First-principles data

A F(O) center in Rb2BaO2 [P212121] was studied in derived from HSE06+D3, and from a hydrogen-like model (on r2SCAN's band mass), and from the study of a defect (r2SCAN, against HSE06's band edges), where its ionised-donor formation energy ΔE_f at the CB minimum equals 1.84 eV.
A Sn(In) center in CdIn2SiP4 [I-4] was studied in derived from HSE06, and from the study of a defect (r2SCAN, against HSE06's band edges, with one trapped carrier's self-interaction removed), where its ionised-donor formation energy ΔE_f at the CB minimum equals 1.05 eV.
An O(N) center in ZnSnN2 [P31m] was studied in derived from HSE06, and from a hydrogen-like model (on r2SCAN+rVV10's band mass), and from the study of a defect (r2SCAN+rVV10, against HSE06's band edges), where its ionised-donor formation energy ΔE_f at the CB minimum equals -1.06 eV.
An O(N) center in CdZnSn2N4 [I-4] was studied in derived from HSE06, and from a hydrogen-like model (on r2SCAN+rVV10's band mass), and from the study of a defect (r2SCAN+rVV10, against HSE06's band edges), where its ionised-donor formation energy ΔE_f at the CB minimum equals -0.31 eV.
Within derived from HSE06, and from the study of a defect (r2SCAN+rVV10, against HSE06's band edges), a F(O) center in Bi2O3 [Fd-3m] is found to have an ionised-donor formation energy ΔE_f at the CB minimum of 1.65 eV.
Within derived from HSE06, and from a hydrogen-like model (on r2SCAN's band mass), and from the study of a defect (r2SCAN, against HSE06's band edges), a Cd(Ag) center in AgHF2 [I4/mcm] is found to have an ionised-donor formation energy ΔE_f at the CB minimum of 2.10 eV.
Within derived from HSE06, and from the study of a defect (r2SCAN+rVV10, against HSE06's band edges, with one trapped carrier's self-interaction removed), a Cl(S) center in Ag3TiTaS6 [P3] is found to have an ionised-donor formation energy ΔE_f at the CB minimum of 0.97 eV.
A N(C) center in Ba3SrC6 [Cm] was studied in derived from HSE06, and from a hydrogen-like model (on r2SCAN+rVV10's band mass), and from the study of a defect (r2SCAN+rVV10, against HSE06's band edges), where its ionised-donor formation energy ΔE_f at the CB minimum equals 0.39 eV.